| Crystal | System | Theory | Remark | Result |
|---|---|---|---|---|
| otherwise Cl-covered Si(001)-2×1 | reaction CH3* + H* → CH4(g) (recombinative desorption) at the two atoms of one dimer (Si-CH3 and Ge-H), 2.36 nm² cell | r2SCAN+rVV10 | not checked against measurements; other bonds change too; the surface rearranged as it relaxed | reaction energy (to the separated products) 1.70 eV; reaction energy (to the adsorbed products, before desorption) 1.48 eV; desorption energy of the gaseous product 0.22 eV |
| reaction CO2* → CO* + O* on Rh(111) precovered with 6.0 CO per nm² | lateral cell area: 1.01 nm² | optB88-vdW//rev-vdW-DF2 | not checked against measurements | reaction energy (each species adsorbed separately) -0.26 eV |
| clean Ru(0001) | reaction HfCp(OMe)3 → C8H13HfO3* + H* (by C-H scission; HfCp(OMe)3 = (cyclopentadienyl)trimethoxohafnium) at a full inhibitor layer of bis(dimethylamino)dimethylsilane (bound by SiMe2(NMe2)2 → SiC6H17N2* + ½ H2; 1.9 per nm²), slab cell with a surface area of 1.57 nm² | r2SCAN+rVV10 | not checked against measurements | reaction energy (from the separated reactants to the adsorbed products) -0.30 eV |
| Mo(CH2CHCHCH2)2(CH2CHCCH2)* fragmentation step giving Mo(CH2CHCHCH2)2* + CH2CHCCH2* on an Mo(110) slab | - | rev-vdW-DF2 | this method puts whole depositions too far uphill | reaction energy (each species adsorbed separately) -0.85 eV |
| the reaction SiH2CH3* → CH3* + SiH2* on Si-terminated C49-TiSi2(021) (axes a < c < b) | - | rev-vdW-DF2 | not checked against measurements | reaction energy (each species adsorbed separately) -0.01 eV |
| amorphous HfO2 with 6.7 OH per nm² | reaction Hf(NMe2)4 → HfC8H24N4(H)* (in which the surface's O-H bond parts, with what it took from the surface in brackets; Hf(NMe2)4 = tetrakis(dimethylamido)hafnium) at a full inhibitor layer of chlorotrimethylsilane (bound by SiMe3Cl + H* → SiC3H9* + HCl; 2.5 per nm²), 1.19 nm² cell | r2SCAN+rVV10 | not checked against measurements; a product has no bond to the surface, and might desorb; one patch of a glass that a learned potential made | reaction energy (from the separated reactants to the adsorbed products) -0.75 eV |
| CHCHCHCCH(a) → CHCHCHC(a) + CH(a), CoSi(100), Co/Si termination | - | optB88-vdW//rev-vdW-DF2 | not checked against measurements | reaction energy (each species adsorbed separately) -0.19 eV |
| a-Al2O3 (7.2 OH/nm²) | reaction O-H* + MoO2Cl2 → O-MoO2Cl* + HCl at a full inhibitor layer of ethanethiol (bound by EtSH + OH* → C2H5S* + H2O; 4.5 per nm²), slab cell with a surface area of 1.11 nm² | HSE06-D3(BJ)//r2SCAN+rVV10 | not checked against measurements; one patch of a glass that a learned potential made; the separated products may be too high; the slab has a lower form | reaction energy (from the separated reactants to the separated products) -0.16 eV |
| loss of one Cl atom from adsorbed TiHCl to the N/Ti-terminated TiN(100) surface, leaving TiH* and Cl* | - | rev-vdW-DF2 | this method puts whole depositions too far uphill | reaction energy (each species adsorbed separately) 1.54 eV |
| reaction Mo((CH3)3CN)* → Mo* + (CH3)3CN* on Mo/N-terminated β-Mo2N(001) | - | rev-vdW-DF2 | this method puts whole depositions too far uphill; the program warned about an electronic state | reaction energy (each species adsorbed separately) 0.34 eV |
| amorphous SiO2 with 4.1 OH per nm² | reaction O-H* + PH2(tBu) → O-PH2* + isobutane (PH2(tBu) = (tert-butyl)phosphine), 1.45 nm² cell | HSE06-D3(BJ)//r2SCAN+rVV10 | not checked against measurements; one patch of a glass that a learned potential made; the slab has a lower form | reaction energy (from the separated reactants to the separated products) -0.45 eV |
| the reaction O2* → 2 O* on Ni/Si-terminated NiSi(010) (axes b < a < c) | - | r2SCAN+rVV10//rev-vdW-DF2 | not checked against measurements | reaction energy (each species adsorbed separately) -4.23 eV |
| the reaction Ir(CH2CHCH2)2* + O* → Ir(CH2CHCH2)* + CH2CH(CH2)O* on Ir(211) | - | rev-vdW-DF2 | this method puts whole depositions too far uphill | reaction energy (each species adsorbed separately) 0.76 eV |
| hydroxylated monoclinic ZrO2(-111) facet bearing 4.5 bridging OH groups per square nanometer | reaction O-H* + Ru(tmm)(CO)3 → O-Ru(CO)3(tmm·H)* (Ru(tmm)(CO)3 = tricarbonyl(trimethylenemethane)ruthenium) at a full inhibitor layer of trimethoxy(propyl)silane (bound by Si(nPr)(OMe)3 + H* → SiC5H13O2* + CH4O; 2.3 per nm²), less one molecule per cell,, slab cell with a surface area of 1.33 nm² | optB88-vdW//r2SCAN+rVV10 | not checked against measurements | reaction energy (from the separated reactants to the adsorbed products) -0.53 eV |
| 4H-SiC(0001) slab with the remaining surface sites capped by H atoms | reaction CH3* + H* → CH4(g) (recombinative desorption) at two neighbouring top atoms (Si-CH3 and Si-H), lateral cell size 0.98 nm² | HSE06-D3(BJ)//r2SCAN+rVV10 | not checked against measurements | reaction energy (to the separated products) 3.19 eV; reaction energy (to the adsorbed products, before desorption) 3.38 eV |
| the reaction CH3N(CH3)CHCHN(CH3)CH3* → CH3N(CH2)CHCHN(CH3)CH3* + H* on Ni-terminated δ-Ni2Si(100) (axes b < a < c) | - | optB88-vdW//rev-vdW-DF2 | not checked against measurements | reaction energy (each species adsorbed separately) 0.19 eV |
| reaction SiI3CH2CHCH2* → CH2CHCH2* + SiI3* on Si-terminated PtSi(011) (axes b < a < c) | - | r2SCAN+rVV10//rev-vdW-DF2 | not checked against measurements; a pose with a barely broken bond is lower | reaction energy (each species adsorbed separately) -0.68 eV |
| reaction Ta(N(CH3)2)2* + H* → Ta(N(CH3)2)* + HN(CH3)2* on N-terminated ε-TaN(10-11) | - | RPBE//rev-vdW-DF2 | this method puts whole depositions too far uphill | reaction energy (each species adsorbed separately) 0.62 eV |
| clean Cu(111) | reaction [C5H7O2]* + Hf(NMe2)4 → NMe2* + [C5H7O2]Hf(NMe2)3* (Hf(NMe2)4 = tetrakis(dimethylamido)hafnium) at a full inhibitor layer of acetylacetone (enol) (bound by Hacac → C5H7O2* + ½ H2; 2.7 per nm²), less one molecule per cell,, slab cell with a surface area of 1.48 nm² | rev-vdW-DF2//r2SCAN+rVV10 | not checked against measurements; a product has no bond to the surface, and might desorb | reaction energy (from the separated reactants to the adsorbed products) -1.67 eV |
| OH/H-terminated Si(100)-(2×1), one of each per dimer, with all OH groups on the same side of the dimer row | reaction O-H* + O-MoO2Cl* → (O)2MoO2* + HCl (later ligand exchange; following O-H* + MoO2Cl2 → O-MoO2Cl* + HCl; the grafted Mo is bonded to one O of the surface), lateral cell area of 1.18 nm² | RPBE//r2SCAN+rVV10 | not checked against measurements | reaction energy (to the separated products) 0.56 eV; reaction energy (to the adsorbed products, before desorption) 0.58 eV; desorption energy of the gaseous product -0.02 eV |
| clean W(110) | reaction MoCl5 → MoCl5* (between the inhibitors) at a full inhibitor layer of butylamine (bound by BuNH2 → C4H10N* + ½ H2; 6.1 per nm²), less one molecule per cell,, slab cell with a surface area of 1.48 nm² | optB88-vdW//r2SCAN+rVV10 | not checked against measurements | reaction energy (from the separated reactants to the adsorbed products) -2.40 eV |
| reaction Ti(CH3CH(CH2)CH3)(N(CH3)2)2Cl* + H* → Ti(N(CH3)2)2Cl* + CH3CH(CH3)CH3* on Al-terminated γ-TiAl(110) | - | RPBE//rev-vdW-DF2 | this method puts whole depositions too far uphill | reaction energy (each species adsorbed separately) -1.24 eV |
| Au(111) + 3.4 Br nm⁻² (terrace) | etch step *AuBr + *Br → AuBr2(g) (the Au is an adatom, and takes Br from the terrace), A = 1.16 nm² per surface cell | RPBE//r2SCAN+rVV10 | not checked against measurements; the open-shell product is less sure | reaction energy (to the separated products) 0.40 eV; desorption energy of the gaseous product 1.03 eV |
| CCHCC* fragmentation step giving CHC* + C2* on an Co(0001) slab | - | rev-vdW-DF2 | not checked against measurements | reaction energy (each species adsorbed separately) 0.23 eV |
| the reaction Al(N(CH3)2)3Cl* → Al(N(CH3)2)3* + Cl* on Al/Sc-terminated Al3Sc(111) | - | RPBE//rev-vdW-DF2 | this method puts whole depositions too far uphill | reaction energy (each species adsorbed separately) -0.30 eV |
| a-TiO2 (4.1 OH/nm²) | reaction O-H* + Ru(tmm)(CO)3 → O-Ru(CO)3(tmm·H)* (Ru(tmm)(CO)3 = tricarbonyl(trimethylenemethane)ruthenium) at a full inhibitor layer of bis(dimethylamino)dimethylsilane (bound by SiMe2(NMe2)2 + H* → SiC4H12N* + C2H7N; 2.0 per nm²), slab cell with a surface area of 1.46 nm² | rev-vdW-DF2//r2SCAN+rVV10 | not checked against measurements; one patch of a glass that a learned potential made | reaction energy (from the separated reactants to the adsorbed products) -0.03 eV |
| Co(CO)4(a) → Co(CO)3(a) + CO(a), CoAl(110), Al/Co termination | - | rev-vdW-DF2 | this method puts whole depositions too far uphill | reaction energy (each species adsorbed separately) -0.88 eV |
| hydrogen-covered germanium (111) surface | reaction SiH3(g) + H* → SiH4(g) (abstraction by a radical) at a surface Ge atom, lateral cell area of 1.25 nm² | HSE06-D3(BJ)//r2SCAN+rVV10 with a ωB97M-V cluster correction | not checked against measurements; its electronic state is in doubt | reaction energy (from the separated reactants to the adsorbed products, before desorption) -1.15 eV; desorption energy of the gaseous product 0.21 eV |
| CH2N(ads) → HCN(ads) + H(ads) on HfSi(210) (Si termination, b < c < a setting) | - | optB88-vdW//rev-vdW-DF2 | not checked against measurements | reaction energy (each species adsorbed separately) 0.73 eV |
| reaction Si2H6* → 2 SiH3* on Si-terminated CoSi2(111) precovered with 3.6 CO per nm² | lateral cell area: 1.12 nm² | RPBE//rev-vdW-DF2 | not checked against measurements | reaction energy (each species adsorbed separately) -0.43 eV |
| the reaction Ni(tmeda)Cl2* + BH2* → Ni(tmeda)Cl* + BH2Cl* on Ni(111) | tmeda: tetramethylethylenediamine | optB88-vdW//rev-vdW-DF2 | this method puts whole depositions too far uphill | reaction energy (each species adsorbed separately) -0.73 eV |
| splitting of chemisorbed SiCl2I into adsorbed SiCl2 and an iodine adatom on Si-terminated WSi2(112) with the tetragonal structure | - | rev-vdW-DF2 | not checked against measurements | reaction energy (each species adsorbed separately) -0.47 eV |